rhombohedral Sr2Ca(AsO4)2 (R-3m, No. 166) / r2SCAN / theoretical E_gap 5.04 eV
orthorhombic Th2Se3 (thorium selenide) (Pnma, No. 62) / r2SCAN+rVV10 / theoretical E_gap 0.00 eV
Ba2RuIrO6 (R-3m) / HSE06 / theoretical E_gap 1.28 eV
triclinic K2AgAcF8 (potassium silver actinium fluoride) (P-1, No. 2) / HSE06 / theoretical E_gap 2.94 eV
Rh(Se2O5)(SeO4) (Cc) / r2SCAN / theoretical E_gap 0.30 eV
orthorhombic intermetallic AgAu2 (Cmcm, No. 63) / r2SCAN / theoretical E_gap 0.00 eV
tetragonal CuGa2AsTe2 (I-4m2, No. 119) / r2SCAN+rVV10 / theoretical E_gap 0.41 eV
rhombohedral MgTeO3·6H2O (R3, No. 146) / HSE06 / theoretical E_gap 5.79 eV
trigonal Th2PuO6 (thorium plutonium oxide) (P-3m1, No. 164) / HSE06 / theoretical E_gap 3.05 eV
monoclinic Y3Si2S8At (C2/c, No. 15) / r2SCAN / theoretical E_gap 2.59 eV
monoclinic Cs2WBr4F2 (C2/m, No. 12) / HSE06 / theoretical E_gap 1.74 eV
NaH3Se2O6 (P21/c) / HSE06 / theoretical E_gap 5.81 eV [experiment: optical gap = 4.9 eV (single crystal, 298 K, approximate value, optical absorption edge)]